Calculated properties

Ta2MoSi2 [P4/mbm]; r2SCAN; volumetric mass density: 11.25 g/cc; mean NN distance: 2.506 Å; lattice parameter along the a axis: 6.552 Å; c-axis length: 3.536 Å; average nearest-neighbor distance at the 4-coordinate Mo site: 2.568 Å
tetragonal CoHf$_{2}$ [I4/mcm]; r2SCAN; formation energy: -0.2 eV atom⁻¹
trigonal Ga$_{2}$Mg$_{2}$Se$_{3}$Te$_{2}$ [P$\bar{3}$m1]; TASK; calculated E$_{gap}$: 1.9 eV
beta-niobium hemicarbide; r2SCAN; ρ(300 K): 38 micro-ohm cm [experiment: Nb2C (hcp, P63/mmc): resistivity = 65 μΩ cm (298 K)]
trigonal VTi$_{5}$C$_{3}$ [P31m]; PBEsol (remark: without LO-TO splitting); maximum zone-center phonon frequency (no LO-TO splitting): 670 cm-1
Ti4AgZn [P4/mmm]; PBEsol; lowest optical-branch frequency at the BZ center (negative for an imaginary mode): 95.36 cm-1; phonon resistivity ρ$_{ph}$ perpendicular to c at room temperature: 60.74 micro-ohm cm; c-axis ρ$_{e}$-ph at room temperature: 59.89 micro-ohm cm; λ: 0.418; average distance an electron travels between collisions at room temperature: 3.379 nm
rhombohedral ordered Cd$_{0.5}$Zn$_{0.5}$S$_{0.75}$Te$_{0.25}$ [R3m], biaxial ε$_{∥}$ = -2%, (0001) plane; Stillinger-Weber (force field); lowest optical-branch frequency at the BZ center (negative for an imaginary mode): 47.72 cm-1
RbKPdBrCl3 [Pm]; MS2 (remark: doubtful: it includes the strain energy of another functional's geometry); formation energy referenced to the Pmmm phases of RbKPdBr$_{4}$ and RbKPdCl$_{4}$: 0.819 meV/atom
monoclinic Ga$_{2}$InBAsP$_{3}$ [Cm]; r2SCAN; average nearest-neighbor distance for arsenic atoms: 2.071 Å; average nearest-neighbor distance for phosphorus atoms: 2.187 Å
trigonal SnInAuAg$_{3}$ [P3m1], fixed Pd$_{3}$AuInSn cell; r2SCAN; DOS within ~0.2 eV of E$_{F}$: 0.287 states/eV per atom; Drude plasma energy ħω_p averaged over directions: 7.229 eV; basal-plane Drude plasma energy ħω_p: 7.405 eV; intraband plasma frequency ω$_{p}$ (E ∥ c): 6.864 eV; product of resistivity and electron mean free path, averaged over directions: 11.22 10⁻¹⁶ Ω m²; basal-plane resistivity scaling figure of merit (ρ$_{0λ}$): 10.86 10⁻¹⁶ Ω m²
tetragonal ZnMg$_{2}$O$_{3}$ [I4/mmm], uniaxial [110] strain of -1.2%; r2SCAN; mean lateral strain ε$_{lat}$: 0.351 %
hexagonal PtIrGe [P$\bar{6}$2m]; SevenNet-l3i5 (machine-learned potential); formation energy: -0.2 eV atom⁻¹
hexagonal AgLuLi [P$\bar{6}$2m]; SevenNet-l3i5 (machine-learned potential) (remark: doubtful: it relaxed to a cell whose proportions differ from the given one's by over 8%); c$_{44}$: 21.72 GPa; frequency of the highest optical mode at Γ in the computed cell: 407.1 cm-1; Hill-averaged Poisson ratio: 0.353; polycrystalline longitudinal sound velocity: 3.148 km s⁻¹; speed of sound (shear waves, polycrystal): 1.501 km s⁻¹; Debye characteristic temperature from elastic data: 182.5 K
monoclinic CdBeSe$_{2}$ [Cm], pressurized to 0.5 GPa; r2SCAN; distance from Cd to its farthest first-shell neighbor: 2.635 Å; ΔV/V$_{0}$: -0.780 %
hexagonal AlLaSi [P$\bar{6}$m2], fixed LaAlGe cell; AM05+SOC (remark: doubtful); average Fermi velocity: 3.293 10⁵ m/s
InSi5 [P4/mmm]; optB88-vdW; atomic volume: 18 Å^3/atom
La2ZnGa [P4/mmm]; PBEsol; compression modulus: 54 GPa
TiAl [P-6m2]; PBEsol+DMFT; maximum long-time d-shell magnetic moment in the paramagnetic phase: 0.273 Bohr magnetons; largest instantaneous d-shell magnetic moment: 1.669 Bohr magnetons; quasiparticle mass enhancement: 1.223
trigonal Sn$_{3}$C$_{3}$Si$_{2}$ [P3m1]; MACE-MPA-0 (machine-learned potential); compression modulus: 105 GPa
hexagonal CoRhTa [P6$_{3}$/mmc], biaxial ε$_{∥}$ = +3%, (0001) plane; PBEsol (remark: without LO-TO splitting); maximum zone-center phonon frequency (no LO-TO splitting): 283 cm-1
2H-molybdenum(IV) telluride, pressurized to 3 GPa; TASK; calculated E$_{gap}$: 0.9 eV [experiment: MoTe2 (P63/mmc) at ambient pressure: band gap = 1.0 eV (single crystal, resistivity versus temperature)]
monoclinic GaInCdSe$_{2}$Te$_{2}$ [C2]; PET-MAD-S 1.6 (machine-learned potential); shear modulus (VRH average): 16.05 GPa; Young's modulus (Voigt–Reuss–Hill average): 40.82 GPa; frequency of the highest optical mode at Γ in the computed cell: 233.9 cm-1; formation energy referenced to the C2 phases of CdGa$_{2}$Se$_{2}$Te$_{2}$ and CdIn$_{2}$Se$_{2}$Te$_{2}$: -1.672 meV/atom; Hill-averaged Poisson ratio: 0.272; polycrystalline longitudinal sound velocity: 3.087 km s⁻¹
orthorhombic LuLa$_{3}$Se$_{4}$F$_{4}$ [Imm2]; PET-MAD-S 1.6 (machine-learned potential); atomic volume: 25 Å^3/atom
orthorhombic ZnPbS$_{2}$ [Pmn2$_{1}$], fixed HgZnS$_{2}$ cell; r2SCAN (remark: doubtful: a control may not isolate what it is meant to, or may not be quite as described); calculated E$_{gap}$: 1.1 eV
Sc2AgGa [P4/mmm]; PBEsol; DOS within ~0.2 eV of E$_{F}$: 0.952 states/eV per atom; shear modulus (VRH average): 38.44 GPa; Young's modulus (Voigt–Reuss–Hill average): 101.0 GPa; c$_{11}$: 161.3 GPa; c$_{12}$: 32.65 GPa; c$_{13}$: 77.01 GPa
hexagonal RuNbZrC [P$\bar{6}$m2]; HISS; atomic volume: 14 Å^3/atom
tetragonal ordered InP$_{0.5}$As$_{0.25}$Sb$_{0.25}$ [P$\bar{4}$m2]; PET-OMat-S (machine-learned potential); atomic volume: 30 Å^3/atom
MgZn2S2Se [P3m1], +1% biaxial strain in the (0001) plane; PBEsol; lowest optical-branch frequency at the BZ center (negative for an imaginary mode): 54.05 cm-1; average lattice thermal conductivity at room temperature: 12.68 W/mK; basal-plane (⊥ c) lattice thermal conductivity at room temperature: 14.11 W/mK; lattice contribution to the c-axis thermal conductivity at room temperature: 9.816 W/mK; mean phonon thermal conductivity κ$_{ph}$ at room temperature, excluding phonon-isotope scattering: 13.26 W/mK
tetragonal Al$_{7}$Sr$_{2}$Mg [P$\bar{4}$m2]; PET-OMat-S (machine-learned potential); shear modulus (VRH average): 28.81 GPa; Young's modulus (Voigt–Reuss–Hill average): 72.36 GPa; c$_{11}$: 83.91 GPa; c$_{12}$: 27.18 GPa; c$_{13}$: 30.76 GPa; c$_{33}$: 101.5 GPa
hexagonal Cu$_{5}$Mg [P$\bar{6}$2m]; r2SCAN; formation energy: 0.0 eV atom⁻¹
tetragonal ZnBeS$_{2}$ [P$\bar{4}$m2], +3% strain along [001], no Poisson relaxation; PET-OMat-S (machine-learned potential); strain energy per atom: 5.842 meV/atom; axial stress under uniaxial loading (tensile positive): 3.601 GPa
orthorhombic RbPSe$_{3}$ [Immm]; LDA (remark: doubtful: it includes the strain energy of another functional's geometry); formation energy: -0.5 eV atom⁻¹